Computed values

Within GLLB-SC, ZnTaO3F (Pc) is found to have a calculated minimum direct gap minus fundamental gap from GLLB-SC of 0.29 eV.

Within r²SCAN+U, Ag3Co2F7 (Cm) is found to have a density of 6.13 g/cm^3 and a decomposition energy ΔE<sub>d</sub> (compound minus competing phases) of 18 meV/atom.

Within hybrid DFT (HSE06), tetragonal Ag1 Na2 O4 P1 (I-4, No. 82) is found to have a calculated smallest direct band-gap energy E<sub>g</sub>,dir of 4.23 eV.

orthorhombic Ba3 Cl6 O8 (Imm2, No. 44) was studied in DFT (r2SCAN), where its atomic volume equals 20.2 Å3/atom.

monoclinic KMg(CO<sub>3</sub>)(HCO<sub>3</sub>)·H<sub>2</sub>O (P2<sub>1</sub>/c, No. 14) was studied in PBE0, where its atomic volume equals 12.0 Å3/atom.

trigonal Al1 Se3 Si1 (P-31m, No. 162) was studied in r²SCAN+rVV10, where its atomic volume equals 22.8 Å3/atom.

monoclinic Cd5 Cl2 S4 (Cm, No. 8) was studied in r²SCAN+rVV10, where its density equals 4.43 g/cm^3, its decomposition energy ΔE<sub>d</sub> (compound minus competing phases) equals 59 meV/atom and its cohesive energy equals 2.86 eV atom⁻¹.

Within DFT-PBE, tetragonal Ba3 Cr1 S5 (I4/mcm, No. 140) is found to have a magnetic moment of 0.00 μB per atom.

Within hybrid DFT (HSE06), SrPdF4 (I4/mcm) is found to have a HSE06 bulk modulus of 67 GPa, a shear modulus (HSE06) of 26 GPa and a HSE06 Young's modulus of 69 GPa.

AgPO3 (P41) was studied in DFT-PBE, where its magnetic moment equals 0.00 μB per atom.

trigonal Cs1 O8 Os1 P2 (P-3, No. 147) was studied in DFT (r2SCAN), where its density equals 4.52 g/cm^3, its decomposition energy ΔE<sub>d</sub> (compound minus competing phases) equals -6 meV/atom and its cohesive energy equals 5.21 eV atom⁻¹.

Within DFT-PBE, covellite CuS is found to have an enthalpy of formation of -0.20 eV atom⁻¹. As measured, it has a formation enthalpy of -50.6 kJ/mol (covellite, 298 K).

Within hybrid DFT (HSE06), rhombohedral Cl6 Os1 Rb1 (R-3, No. 148) is found to have a magnetic moment of 0.00 μB per atom.

Within DFT-PBE, rhombohedral Be1 Li4 N2 (R-3m, No. 166) is found to have a calculated smallest direct band-gap energy E<sub>g</sub>,dir of 2.44 eV.

normal spinel ZnFe<sub>2</sub>O<sub>4</sub> was studied in r²SCAN+U, where its largest atomic magnetic moment equals 4.01 Bohr magnetons, its μ_0M_s equals 0.00 T and its E(lowest non-FM order) − E(FM) equals -6 meV per magnetic atom. When it is measured, the ordered moment is 4 μB (for Fe, 4.2 K). When ZnFe2O4 (cubic spinel, Fd-3m) is measured, the saturation magnetisation is 0.289 T (film, nanostructure, 298 K, as-sputtered in 27 mTorr O2, nanocrystalline, cation-disordered).

TaVW2 (F-43m) was studied in DFT (r2SCAN), where its density equals 15.86 g/cm^3, its cohesive energy equals 7.21 eV atom⁻¹ and its D(E<sub>F</sub>) equals 0.86 per eV per atom.

monoclinic Ca2 Cu3 O6 (C2/m, No. 12) was studied in DFT-PBEsol, where its density equals 4.39 g/cm^3 and its D(E<sub>F</sub>) equals 0.37 per eV per atom.

Within r²SCAN+rVV10, KCuZnTe2 (I-4m2) is found to have a density of 5.30 g/cm^3, a decomposition energy ΔE<sub>d</sub> (compound minus competing phases) of 32 meV/atom and a cohesive energy of 2.97 eV atom⁻¹. As measured, KCuZnTe2 (tetragonal, I4/mmm) has a density of 5.172 g/cm³ (X-ray density).

monoclinic Fe2 K1 Se4 Ta1 (Cm, No. 8) was studied in r²SCAN+rVV10, where its current spin polarization along the optimal direction equals 0.0 %, its maximum altermagnetic spin splitting equals 0.00 eV, its average altermagnetic (AM) splitting of opposite-spin bands equals 0.000 eV and its energy of the lowest non-altermagnetic order relative to the lowest altermagnetic order equals -19.0 meV per magnetic atom.

hexagonal Cu1 Gd1 P3 Zn2 (P6<sub>3</sub>/mmc, No. 194) was studied in DFT (r2SCAN), where its atomic volume equals 18.9 Å3/atom.

hexagonal Cu1 In3 Ni2 Th3 (P-62m, No. 189) was studied in DFT (r2SCAN), where its magnetic moment equals 0.00 μB per atom.

Within hybrid DFT (HSE06), triclinic Ag3 Li3 S6 Sb2 (P1, No. 1) is found to have a calculated band gap of 2.29 eV.

Within DFT (r2SCAN), monoclinic Ca1 O6 Pb2 W1 (Pc, No. 7) is found to have a magnetic moment of 0.00 μB per atom.

Within DFT (r2SCAN), cubic Mn3 Si1 (Pm-3n, No. 223) is found to have an enthalpy of formation of -0.17 eV atom⁻¹. In the lab, Mn3 Si1 (Fm-3m) shows a formation enthalpy of -137 kJ/mol (298 K).

rhombohedral Br1 I1 N2 Sr4 (R-3m, No. 166) was studied in G₀W₀@HSE06, where its smallest direct quasiparticle gap from G0W0 on top of HSE06 equals 3.55 eV and its minimum direct gap minus fundamental gap (G0W0 on HSE06) equals 0.12 eV.

orthorhombic Ni1 O3 Te1 (Pnma, No. 62) was studied in r²SCAN+U fit to orders, Monte Carlo, where its Néel temperature from energy mapping equals 68 K.

Within DFT (r2SCAN), Cs2La9S9 (I4/mmm) is found to have an atomic volume of 31.1 Å3/atom.

Within r²SCAN+rVV10, orthorhombic Mn2 Ni3 Sb3 Ti1 (Imm2, No. 44) is found to have a largest atomic magnetic moment of 4.00 Bohr magnetons, a μ_0M_s of 0.68 T, an absolute DOS spin polarization at E<sub>F</sub> of 100 % and an E(lowest non-FM order) − E(FM) of 51 meV per magnetic atom.

Within DFT (r2SCAN), Er2NiSb2 (P4/nmm) is found to have an enthalpy of formation of -1.05 eV atom⁻¹.

tetragonal Au1 Ba1 F1 Te1 (P4/nmm, No. 129) was studied in r²SCAN+rVV10, where its decomposition energy ΔE<sub>d</sub> (compound minus competing phases) equals 55 meV/atom.

Within DFT-PBEsol, hexagonal Bi3 O1 Zr5 (P6<sub>3</sub>/mcm, No. 193) is found to have an atomic volume of 20.2 Å3/atom.

Within hybrid DFT (HSE06), monoclinic Au1 Br4 Rb1 (P2<sub>1</sub>/c, No. 14) is found to have a calculated band gap of 2.44 eV.